First-principles data

TiNiAl2 (space group I4/mmm, No. 139), +4.5% strain along the [001] axis, no transverse cell relaxation by MACE-MPA-0 (machine-learned potential) => E(ε) − E(0) 14.84 meV per atom, tension-positive uniaxial stress 7.051 GPa
ordered WS1.75Se0.25 (space group Pm, No. 6), biaxially strained by -1.6% in the (001) plane by MACE-MPA-0+D3(BJ) (machine-learned potential) => E(ε) − E(0) 9.088 meV per atom, mean in-plane stress (negative in compression) -5.235 GPa
Mg2ZnO3 (space group I4/mmm, No. 139), +1.5% equibiaxial strain in (001), other strain components zero by GGA-PBE => E(ε) − E(0) 3.897 meV per atom, mean in-plane stress (negative in compression) 4.873 GPa
gamma-GaSe (space group R3m, No. 160), biaxially strained by +1.5% in the (0001) plane by PBE+D3(BJ) => E(ε) − E(0) 3.334 meV per atom, mean in-plane stress (negative in compression) 1.535 GPa
beta-Si3N4 (space group P63/m), +2% biaxial strain in the (0001) plane, other dimensions held by GGA-PBE (remark: doubtful) => E(ε) − E(0) 14.65 meV per atom
LaYAl2S6 (space group R32, No. 155), biaxially strained by +1.2% in the (0001) plane by GGA-PBEsol => E(ε) − E(0) 2.933 meV per atom, mean in-plane stress (negative in compression) 2.043 GPa
HfZr2TiN4 (space group Pmm2), +1.5% biaxial strain in the (001) plane by MACE-MPA-0 (machine-learned potential) => E(ε) − E(0) 7.332 meV per atom, mean in-plane stress (negative in compression) 6.702 GPa
Ge9Si (space group I-4m2), +2.25% shear strain between [100] and [001] by GFN1-xTB (tight binding) => E(ε) − E(0) 1.547 meV per atom, tangential stress 0.913 GPa
hexagonal diamond Si (space group P63/mmc, No. 194), biaxially strained by -0.75% in the (0001) plane by SCC-DFTB (tight binding) => E(ε) − E(0) 1.624 meV per atom, mean in-plane stress (negative in compression) -1.722 GPa
Mg3GeO4 (space group Cm, No. 8), biaxially strained by -3% in the (010) plane by rev-vdW-DF2 => E(ε) − E(0) 13.10 meV per atom, mean in-plane stress (negative in compression) -6.759 GPa
ordered Ga0.25Al0.75As (space group Amm2, No. 38), +3% uniaxial strain parallel to [100] by GGA-PBEsol => E(ε) − E(0) 6.462 meV per atom, tension-positive uniaxial stress 2.998 GPa
ordered MoSSe0.5Te0.5 (space group P3m1, No. 156), -1% uniaxial strain parallel to [11-20] by PBE+D3(BJ) => E(ε) − E(0) 1.264 meV per atom, tension-positive uniaxial stress -1.940 GPa